Within PBEsol, SnSi4Ge2C in Pm (+1% biaxial strain in the (001) plane) is found to have a calculated energy band gap of 0.00 eV.
Sc3Ru2Ga in P4/mmm was studied in PBEsol, where its near-Fermi-level density of states (DOS, window half-width ≈ 0.2 eV) equals 0.496 states/eV per atom, its Voigt–Reuss–Hill shear modulus equals 60.86 GPa, its Hill Young's modulus EH equals 157.0 GPa, its C11 equals 227.4 GPa, its C12 equals 78.88 GPa and its C13 equals 87.36 GPa.
Within OFR2, vulcanite CuTe in Pmmn (remark: doubtful) is found to have a near-Fermi-level density of states (DOS, window half-width ≈ 0.2 eV) of 0.356 states/eV per atom.
RbCdInBr6 in P312 was studied in r²SCAN, where its atomic volume equals 36.9 Å³ per atom.